First-principles data

## monoclinic Sc4Hf4C7 (P2/m), pair: Hf Sc
PET-OMATPES scaled to r2SCAN, in a cluster expansion on structures that the potential relaxed and DFT didn't results
antisite defect fraction xAS(1000 K) from a DFT-scaled MLFF cluster expansion: 18 %
ordering energy ΔE_ord (CE of a machine-learned interatomic potential, with scaling to DFT): 54 meV atom⁻¹